[EAM (force field)] Pd-Pt-Cu compound Pd5PtCu4 (space group P2/m, No. 10): aggregate shear-wave velocity VS = 1.960 km s⁻¹, ΘD (elastic) = 274.6 K
[r2SCAN] Y8BTe4Se3 (space group R-3m, No. 166), point defect S(Te) (site 1 of 2), 1-in-8 replacement: density of states within about 0.4 eV of the Fermi energy = 0.344 states/eV per atom
[r2SCAN] Ta3NbMn2Ru6 (space group I4mm): atomic volume = 15 Å³/atom
[optB88-vdW] palladium copper telluride PdCuTe4 (space group P2/m, No. 10), neutral point defect Va(Pd), 24-atom supercell (remark: doubtful: the cells may differ in a second way, such as a distortion that only some of them made, so their differences needn't come from the stated change): density of states within about 0.4 eV of the Fermi energy = 0.512 states/eV per atom
[HSE06] (10-10)-oriented AlGeO3 surface (space group P-31m, No. 162), film 4.2 angstroms in thickness: electron affinity = 3.1 eV
[rev-vdW-DF2] strontium calcium indium germanide SrCa2In2Ge (space group Cmcm, No. 63), (010) slab, film 17.5 angstroms in thickness: work function Φ = 2.8 eV
[MACE-MPA-0 (machine-learned potential)] Pt-Co-Ni-Cu compound Pt2Co3NiCu6 (space group Cm, No. 8): enthalpy of formation = 0.0 eV/atom
[r2SCAN+SOC] Y-Pt-In compound YPt2In (space group P2_1/m, No. 11), (010) slab, film 8.7 angstroms in thickness: work function Φ = 4.1 eV
[PET-OMat-S (machine-learned potential)] cesium lithium aluminum chloride Cs2LiAlCl6 (space group Fm-3m, No. 225), point defect Pb(Al), 1-in-4 replacement: ΔE_sub = 1.8 eV
[r2SCAN+rVV10] MgSc2Ni (space group P4/mmm), (110) surface, 4.5 Å film: work function Φ = 3.4 eV
[HSE06] scandium aluminum oxide Sc3AlO6 (space group R-3, No. 148), point defect P(O) (site 2 of 2), 1-in-24 replacement: computed widest DOS gap near the Fermi level EF = 2.229 eV, computed highest occupied to lowest unoccupied eigenvalue gap = 1.617 eV, total spin magnetic moment of the cell = 1 Bohr magnetons, largest local magnetic moment (spin contribution) = 0.456 Bohr magnetons
[r2SCAN-L] In6P2As3Sb (space group P2/m, No. 10), neutral point defect Va(As) (site 1 of 2), 24-atom supercell, referenced to the pure elements (remark: doubtful: it includes the strain energy of another functional's geometry): ΔEf = 0.6 eV